Calculated properties

clean (110) surface of tantalum, surface Ta atom (bonded to 10 Ta, and to N of the adsorbate; 0.1 Å above the adsorbate-free surface's top heavy atom) beside intact adsorbed pyridine, coverage 0.81 per nm² / PBEsol ΔSCF on r²SCAN+rVV10 geometries (remark: its lab check passed, but had no case like this) / Ta 4f7/2 core-level binding energy (CLBE, Fermi-level reference, aligned to one measured peak): 22.26 eV / ΔE_B(Ta 4f7/2) relative to the substrate line: 0.69 eV
uncovered, distorted (100) face of TaN in its cubic phase, surface Ta atom (bonded to 5 N, and to N of the adsorbate; 0.6 Å below the adsorbate-free surface's top heavy atom; one of 2 alike) beside intact adsorbed SiH(NMe2)3, coverage 0.65 per nm² / r²SCAN ΔSCF on r²SCAN+rVV10 geometries (remark: its lab check passed, but had no case like this; the thin slab distorts; the surface is metastable, as it has a lower form; the slab is probably too thin, so it may be 0.4 eV off; its calibration, in a metal, may not carry over) / Ta 4f7/2 core-level binding energy (CLBE, Fermi-level reference, aligned to one measured peak): 23.80 eV